DFT results

V2ZnSi3 in C2 was studied in r2SCAN, where its magnetic moment per atom equals 0.02 μB per atom.
TaRh3Si in P2/m was studied in r2SCAN, where its magnetic moment per atom equals 0.00 μB per atom.
Within r2SCAN, MgInZrN3 in P3m1 is found to have a magnetic moment per atom of 0.00 μB per atom.
NiVF4 in P2/c was studied in r2SCAN+U, where its magnetic moment per atom equals 0.00 μB per atom.